Simulation summary

| Crystal | Symmetry | System | Method | Remark | Calculated band gap [eV] | experimental value |
|---|---|---|---|---|---|---|
| (100) Al3AsSb2 surface | #119 | 10.6-Å-thick slab | HISS | - | 1.3 | - |
| Au2CuAg3In8 intermetallic | #1 | - | DFT (PBEsol) | - | 0.0 | - |
| Fe2Co3 intermetallic | - | film with its surfaces parallel to the (0001) planes, t_film ≈ 8 Å, surface ∥ parent {111}_cubic, outermost Co → Mn | DFT (LDA) | - | 0.0 | - |
| B4PAsBiSb | #6 | - | M08-HX | - | 2.8 | - |
| RbIF | #139 | - | DFT (PBEsol) | - | 1.4 | - |
| Ti2Pt3Zn intermetallic | #12 | (100) slab, 4.1-Å-thick slab | hybrid DFT (HSE06) | - | 0.0 | - |
| TaOsSb (tantalum osmium antimonide) | #216 | (110) slab, 10.9-Å-thick slab | hybrid DFT (HSE06) | - | 0.2 | - |
| K2Na2OBr2 | I4/mmm | - | DFT (LDA) | - | 0.9 | - |
| Ti2Pd2GaBi intermetallic | #122 | (110) slab, 4.3-Å-thick slab | HSE03 | doubtful: the gap is so narrow that the bands may be crossed or inverted | 0.1 | - |
| CrClBr2 | #12 | - | hybrid DFT (HSE06) | - | 2.9 | - |
| caesium hexafluoroplatinate(IV) | #225 | (110) slab, 6.3-Å-thick slab | DFT (PBEsol) | - | 2.7 | - |
| In8Bi7P (indium bismuth phosphide) | #44 | - | hybrid DFT (HSE06) | - | 0.0 | - |
| bismuth selenide bromide | #186 | - | rev-vdW-DF2 | - | 1.2 | BiSeBr (Pnma): optical gap 1.5 eV (light polarised E parallel to c) |
| CaHgBr2 | R-3m | (11-20) surface, 14.5 Å film | rev-vdW-DF2 | doubtful: the result may owe much to the strain of another method's geometry | 2.0 | - |
| Ni2CuSn intermetallic | #47 | - | HSEsol+SOC | - | 0.0 | - |
| Pd4CuIn intermetallic | #12 | (010) slab, 7.6-Å-thick slab | hybrid DFT (HSE06) | - | 0.0 | - |
| Cu6Zn | R-3 | (11-20) surface, 10.1 Å film | DFT (PBEsol) | - | 0.0 | - |
| Fe2SnF6 (iron tin fluoride) | #12 | - | DFT (r2SCAN) | doubtful: the cells may differ in a second way, such as a distortion that only some of them made, so their differences needn't come from the stated change | 1.0 | - |
| (11-20) KAsSeO6 surface | #149 | 7.3-Å-thick slab | DFT (r2SCAN) | - | 2.7 | - |
| WRh3 intermetallic | #221 | - | r²SCAN+SOC | - | 0.0 | - |
| Sc5ZrSb6 (scandium zirconium antimonide) | #12 | - | DFT (PBEsol) | - | 0.0 | - |
| (100) ordered Cd0.6Zn0.4Se0.4Te0.6 surface | #44 | 6.5-Å-thick slab | hybrid DFT (HSE06) | - | 2.1 | - |
| (11-20) Si4CGe3 surface | #156 | 7.4-Å-thick slab | DFT (PBEsol) | - | 0.4 | - |
| MgInBr3 (magnesium indium bromide) | #62 | (010) slab, 7.8-Å-thick slab | HSEsol | - | 4.0 | - |
| SrBi2ZrO6 (strontium bismuth zirconium oxide) | #146 | - | DD-RSH-CAM | - | 4.8 | - |
| Hf3Pt2Se10 (hafnium platinum selenide) | #12 | nanosheet, layer count 1 | LDA (VWN) | - | 0.6 | - |
| SnTeS4 | C2/m | sheet, 5 layers | r²SCAN+D3(BJ)-ATM+SOC | doubtful: the cell may not be fully relaxed | 0.8 | - |
| Ta3Al intermetallic | #63 | (010) slab, 4.7-Å-thick slab | hybrid DFT (HSE06) | - | 0.0 | bulk Ta3Al (phase not stated): band gap 0 eV (metallic, no gap) |
| LuAgSn intermetallic | - | film with its surfaces parallel to the (10-10) planes, about 8 Å thick, with copper in place of the outermost silver | hybrid DFT (HSE06) | - | 0.0 | - |
| Ca5PdAg4 intermetallic | #123 | (110) slab, 7.6-Å-thick slab | hybrid DFT (HSE06) | - | 0.0 | - |
| HgPH3 | #11 | nanosheet, 2-layer stack | r²SCAN+rVV10 | - | 2.3 | - |
| ZnMoN2 (zinc molybdenum nitride) | #186 | (11-20) slab, 4.3-Å-thick slab | hybrid DFT (HSE06) | - | 0.7 | - |